Simulation summary

La$_2$Hf$_3$O$_9$ (space group #197), neutral Hf vacancy (V$_{Hf}$), 28-atom supercell; sX-LDA (remark: doubtful); calculated widest band gap in the vicinity of the Fermi level 1.560 eV
TeI4 (space group P-1), neutral Li interstitial, 30-atom cell; r²SCAN+D3(BJ); calculated widest band gap in the vicinity of the Fermi level 1.138 eV; calculated HOMO-LUMO gap 0.000 eV